r2SCAN predicts that BiInMoO₆ [P3̄1c] has a VB1–VB2 splitting of 1.13 eV. r2SCAN gives Tl2PbP2O7 [R32] a VB1–VB2 splitting of 1.29 eV. r2SCAN predicts that K₃B₅O₈(OH)₂ [Fdd2] has a VB1–VB2 splitting of 0.00 eV. r2SCAN predicts that ThTa₂O₇ [C2/m] has a VB1–VB2 splitting of 0.26 eV. r²SCAN+rVV10 gives BaAcO₂Br [I4mm] a VB1–VB2 splitting of 0.08 eV. r²SCAN+rVV10 predicts that C₉H₇AgBF₄N₇ [P2₁/m] has a VB1–VB2 splitting of 0.02 eV. r2SCAN gives Ca₃C₃Br₂ [Cmcm] a VB1–VB2 splitting of 0.00 eV. r²SCAN+rVV10 gives Ba2AlSiP [P21/m] a VB1–VB2 splitting of 0.32 eV. r2SCAN predicts that Na₂(OH)Cl [P2₁/m] has a VB1–VB2 splitting of 0.04 eV. r2SCAN predicts that NaAc(CN2)2 [I422] has a VB1–VB2 splitting of 0.27 eV. r²SCAN+rVV10 gives C13H19Cl2NO [P-1] a VB1–VB2 splitting of 0.00 eV. r2SCAN predicts that Tb₅DyN₆ [C2/m] has a VB1–VB2 splitting of 0.00 eV. r2SCAN predicts that KBiCd₂F₈ [Pmmm] has a VB1–VB2 splitting of 0.41 eV. r²SCAN+rVV10 predicts that RbYCdCl₆ [P3̄1c] has a VB1–VB2 splitting of 0.00 eV. r2SCAN predicts that MgNb₂Rh₃Sb₃ [Cc] has a VB1–VB2 splitting of 0.06 eV. r2SCAN gives Mg₃HfTi₂N₆ [C2/m] a VB1–VB2 splitting of 0.00 eV. r²SCAN+rVV10 predicts that Pb₃CrO₆ [Cmc2₁] has a VB1–VB2 splitting of 0.13 eV. r2SCAN predicts that zirconia [P4/n] has a VB1–VB2 splitting of 0.00 eV. r²SCAN+rVV10 predicts that fluorosulfuryl azide [Cc] has a VB1–VB2 splitting of 0.00 eV. r²SCAN+rVV10 predicts that Cd4TeSe3 [P-43m] has a VB1–VB2 splitting of 0.00 eV. r2SCAN predicts that Pb₄Hf₂Sb₂O₁₃ [Imm2] has a VB1–VB2 splitting of 0.09 eV. r²SCAN+rVV10 gives KScSn₂Br₈ [P2/m] a VB1–VB2 splitting of 0.09 eV. r2SCAN gives SrGe7P12 [R-3] a VB1–VB2 splitting of 0.42 eV. r²SCAN+rVV10 gives Sr₂SnTe₃ [Immm] a VB1–VB2 splitting of 0.77 eV.